r2SCAN predicts that the intermetallic Ag4Al3 (100) surface (No. 71) (t_film = 7.6 Å) has an E_vac − E_F of 4.3 eV.

HSE12s predicts that the intermetallic InSnBi (11-20) surface (No. 156) (t_film = 5.1 Å) (remark: doubtful) has an E_vac − E_F of 3.8 eV.

HSE06 predicts that the intermetallic HfZrCoNi (110) surface (No. 38) (t_film = 5.0 Å) has an E_vac − E_F of 3.9 eV.

r2SCAN+SOC gives the C2GeInTi4 (11-20) surface (No. 187) (t_film = 4.6 Å) an E_vac − E_F of 3.6 eV.

HSEsol+SOC predicts that the intermetallic Ba2Ag (101) surface (No. 139) (t_film = 11.7 Å) has an E_vac − E_F of 2.4 eV.

PBEsol predicts that a (001)-oriented film of magnesium zirconium antimonide (MgZrSb) (roughly 7 angstroms thick, using the ordered phase's crystallographic axes, outermost magnesium atoms replaced by lutetium) has an E_vac − E_F of 3.0 eV.

HISS predicts that the (100) surface of HfZrZn4 (Immm) (6.4 Å film) has an E_vac − E_F of 4.5 eV.

vdW-DF3-opt1 predicts that the GaGeN2Ti4 (11-20) surface (No. 187) (t_film = 4.5 Å) has an E_vac − E_F of 3.6 eV.

vdW-DF-cx gives a (0001)-oriented film of intermetallic Nb4W3 (parent-cubic {111} orientation, thickness of about 13 Å, with replacement of the outermost tungsten by molybdenum) an E_vac − E_F of 4.2 eV.

PBEsol predicts that the intermetallic AuAg4In (100) surface (No. 12) (t_film = 17.3 Å) (remark: doubtful: the k-mesh, or the interpolation on it, may be too coarse) has an E_vac − E_F of 4.3 eV.

HSE12 predicts that the (110) surface of Pd5Ag4Zn (P4/mmm) (4.0 Å film) has an E_vac − E_F of 4.5 eV.

r2SCAN gives a (110) film of LaY4Au5 (about 10 Å thick) an E_vac − E_F of 3.2 eV.

optPBE-vdW predicts that a (100)-oriented film of intermetallic Sc2Au2Zn3 (roughly 9 angstroms thick, using the ordered phase's crystallographic axes, outermost gold atoms replaced by platinum) has an E_vac − E_F of 3.8 eV.

PBEsol gives the intermetallic TiNi2CuAl2 (010) surface (No. 38) (t_film = 4.2 Å) an E_vac − E_F of 4.7 eV.

v2-sregTM predicts that the intermetallic CrNi4 (001) surface (No. 87) (t_film = 5.2 Å) has an E_vac − E_F of 4.7 eV.

r2SCAN gives the intermetallic Ir3RhAl4 (100) surface (No. 139) (t_film = 8.4 Å) an E_vac − E_F of 5.1 eV.

HISS predicts that a (110)-oriented surface of iron silicide (FeSi) (No. 221) (t_film = 5.8 Å) has an E_vac − E_F of 4.7 eV.

HSE06 gives the (110) surface of ZrAu2Al (Fm-3m) (4.6 Å film) an E_vac − E_F of 4.2 eV.

PBEsol predicts that the (0001) surface of Pd2Sn3 (P63/mmc) (13.0 Å film) has an E_vac − E_F of 4.0 eV.

r2SCAN+D3(BJ)-ATM gives a neutral Ga monovacancy (V_Ga) (next to 1 Ga, 2 S and 1 Se) in a sheet of ordered GaSe0.5S0.5 (32-atom supercell) (remark: doubtful) an E_vac − E_F of 5.8 eV.

MGGAC predicts that a (001) film of YAl (about 11 Å thick, with In for the outermost Al) has an E_vac − E_F of 3.7 eV.

MVS predicts that a (100)-oriented surface of barium copper chromium arsenide (BaCuCrAs2) (No. 119) (t_film = 8.1 Å) has an E_vac − E_F of 3.8 eV.

HSE06 gives a (010)-oriented surface of zirconium titanium nitride (Zr2TiN2) (No. 12) (t_film = 4.6 Å) an E_vac − E_F of 3.1 eV.

MS-PBEl gives a (001)-oriented film of intermetallic MgScNi (roughly 8 angstroms thick, using the ordered phase's crystallographic axes, outermost magnesium atoms replaced by zinc) an E_vac − E_F of 3.5 eV.

r2SCAN+SOC predicts that the intermetallic CaScTiPt2 (100) surface (No. 119) (t_film = 8.7 Å) has an E_vac − E_F of 3.4 eV.

vdW-DF gives the intermetallic Hf4CuZn (110) surface (No. 123) (t_film = 8.9 Å) an E_vac − E_F of 3.5 eV.

r2SCAN+rVV10 predicts that the intermetallic Ca2Ir2Al3 (100) surface (No. 12) (t_film = 9.4 Å) has an E_vac − E_F of 3.5 eV.

PBEsol gives the (100) surface of HfTi2O (Cmmm) (4.6 Å film) an E_vac − E_F of 3.9 eV.

HSE06 predicts that a (010)-oriented surface of lanthanum nitride (LaN2) (No. 15) (t_film = 6.1 Å) has an E_vac − E_F of 2.4 eV.

HSE06 gives the (010) surface of VCr3 (Cmcm) (8.0 Å film) an E_vac − E_F of 4.9 eV.

HSE06 predicts that a (100)-oriented film of intermetallic LuAu3 (ca. 7 Å thick) has an E_vac − E_F of 4.1 eV.

r2SCAN gives the intermetallic ZrNbSn (100) surface (No. 139) (t_film = 8.0 Å) an E_vac − E_F of 4.1 eV.